First-principles data

According to LDA on r²SCAN+rVV10 geometries, a zero-bias junction of FE Hf₀.₅Zr₀.₅O₂(001) (Pca2_1) with Ti-terminated TiN(111) on both sides (8 cation planes thick, ordered alloy, rock-salt TiN strained to fit the film, abrupt single-domain model, polarization counted from cubic fluorite, with La in place of all the outermost cations and 1/2 O removed for each outermost cation at its top interface, at the bottom electrode) (remark: the same calculation in r2SCAN+rVV10 missed its lab check; sensitive to spin; includes any change in the interface's bonding) has a change in the electron barrier on polarization switching (pointing away from the electrode minus toward it) of 0.48 eV.

According to HSE06 ΔSCF on r²SCAN+rVV10 geometries, an O atom (bonded to C and Zr; one of 4 alike) of intact adsorbed Zr(OMe)4 on hydroxylated α-Al₂O₃(0001) slab carrying 15.3 bridging OH groups per square nanometer of surface (surface coverage 0.73 nm⁻²) (remark: its lab check passed, but had no case like this) has a core-level O 1s binding energy (from the vacuum level of the adsorbate-free surface, calibrated to one measured line) of 534.70 eV and a core-level O 1s binding-energy shift (relative to the substrate's own line) of 0.54 eV.

According to r²SCAN ΔSCF, a pair made of a substitutional sulfur impurity at the oxygen site and a substitutional scandium impurity at the hafnium site in monoclinic HfO₂ (P2₁/c) (charge +1, on the O site with 3 Hf at 2.04 to 2.14 Å, atom: Sc with 6 O at 2.02 to 2.29 Å and 1 S at 2.46 Å, part of the defect) (remark: such values missed their lab check, which had only other elements) has a core-level Sc 2p binding-energy shift (relative to Sc on Hf's site at charge -1) of 0.18 eV, an initial-state part of the Sc 2p shift (relative to Sc on Hf's site at charge -1) of 0.46 eV and a final-state (screening) part of the Sc 2p shift (relative to Sc on Hf's site at charge -1) of -0.28 eV.

According to r²SCAN-D4//ωB97X-D3(BJ), the gas-phase ion-pair formation e⁻ + Nb(O)H(OiPr)2 → Nb(O)H(OiPr)⁻ + OiPr⁺ (rearranged) + e⁻ (remark: not checked against measurements; a ground state's spin is unsure) has a thermochemical threshold energy at 0 K of 9.42 eV.

At the DFT-HSE06 level, an interstitial H atom close to the interface of a-Al₂O₃ with bixbyite-type In₂O₃(001) (within amorphous Al₂O₃, 0.6 Å off interface 2, attached to 1 O in charge state q = +1, to 2 Al in charge state q = -1) (remark: one site in one model; one charge is only metastable; its depth differs with its charge; this method missed its lab check) shows a transition level above valence band of bixbyite In2O3 (+1/-1) of 4.04 eV, a transition level below conduction band of bixbyite In2O3 (+1/-1) of -1.44 eV, a transition level above valence band of amorphous Al2O3 (+1/-1) of 3.60 eV and a transition level below conduction band of amorphous Al2O3 (+1/-1) of 1.84 eV.

At the ωB97M-V/SMD//B3LYP-D4 level, the transition state in the aqueous oxidation of the Ge-H bond of GeH(SiH3)2-H (a cluster model of SiGe) by H2O2 with HF (3 further explicit waters, etchant at 1 mol/L, its parts already together, one-step oxidation; at this point: Ge-O forms, H-O forms, Ge-H breaks, O-O breaks and H transfer) (remark: probably too high, as this functional overestimates saddles with a long O-O bond) shows a Ge-H Wiberg bond order (bond to the leaving group) of 0.65, an intrinsic atomic orbital charge on the central Ge of 0.11 e, an intrinsic atomic orbital charge on the leaving H of 0.03 e and a Ge-O Wiberg bond order (forming bond) of 0.12.

At the PBEsol on HSE06 geometries level, a pair made of a substitutional lanthanum impurity at the zirconium site and a hydrogen interstitial in HfO₄Zr (Pc) (polar orthorhombic phase, Hf and Zr in alternate (001) planes, charge +1, spin 1/2, about C1 symmetry, nucleus: La with 8 O at 2.30 to 2.91 Å and 1 H at 2.92 Å, part of the defect, 2.31 Å from the atom with the most spin) (remark: a lower, rearranged state exists; the isotropic part lacks core polarization) shows an isotropic ¹³⁹La hyperfine coupling a of 82.3 MHz and an axial ¹³⁹La hyperfine coupling b (A∥ = a + 2b) of 53.8 MHz.

At the rev-vdW-DF2 level, Ru(C2H5)Cp(CO)2 adsorbed on Ru(10-15) precovered with 11.8 H per nm² (periodic surface cell of 1.69 square nanometres) (remark: this method missed its lab check on clean surfaces) shows an adsorption energy (negative if bound) of -2.05 eV.

At the r²SCAN on r²SCAN+rVV10 geometries level, the reaction Si-Si + HCl → Si-Cl + H-Si of one molecule with one Si-Si bond in amorphous SiO_x (x = 1.5) in a supercell of composition Si₄₄O₆₆ (one 2.38 Å bond screened for low saddle-point energy, nearest neighbours 3 O plus 1 Si for the attacked Si and 2 O plus 2 Si for the leaving Si, whose remaining bonds lie 108°, 108° and 115° from this one) (remark: not checked against measurements; the glass is a bond-switching model) shows an energy of the molecule beside the bond before it reacts (relative to the free gas and the empty glass) of -0.14 eV.

According to r²SCAN+rVV10, a free-standing (100) film of 6 cation layers cut from β (C2/m) Ga2O3 (indexed on a 12.2 × 3.0 × 5.8 Å cell, 2×1 cell, bare, doped with 2 N for O and 1 O vacancy per 35 Å² cell, dopants in the second cation layer) (remark: not checked against measurements) has a mean change on doping in the bond vectors of cation layer 1 (counted from the face near the dopants) of 0.14 Å, a mean change on doping in the bond vectors of cation layer 2 (counted from the face near the dopants) of 0.64 Å, a mean change on doping in the bond vectors of cation layer 3 (counted from the face near the dopants) of 0.09 Å, a mean change on doping in the bond vectors of cation layer 4 (counted from the face near the dopants) of 0.03 Å, a mean change on doping in the bond vectors of cation layer 5 (counted from the face near the dopants) of 0.01 Å and a mean change on doping in the bond vectors of cation layer 6 (counted from the face near the dopants) of 0.00 Å.

At the TASK level, an O vacancy with added 2 H near the interface of amorphous HfO2 on amorphous SiO2 (1.5 Å into the amorphous SiO2 from interface 1) (remark: one site in one model; a metastable level in HSE06; the same calculation in HSE06 missed its lab check) shows a transition level above valence band of amorphous HfO2 (+2/+1) of 3.53 eV.

According to r²SCAN+rVV10, an antiparallel bilayer of GaSe-type AlSe on HfSe2 sliding from AbC AccA to AbC BaaB stacking (stacking listed bottom to top, anions in uppercase, layers strained to a common in-plane lattice constant) (remark: not checked against measurements) has a lattice constant of 3.745 Å, a biaxial strain of the HfSe2 layer of -0.10 %, a biaxial strain of the GaSe-type AlSe layer of 0.09 %, a change in the electrostatic potential step (vacuum above minus below) of -66.1 mV, a switchable 2D polarization (half the magnitude of the change in the vertical dipole per area) of 0.293 pC/m and an interlayer binding energy (in AbC AccA stacking) of 15.84 meV/Å².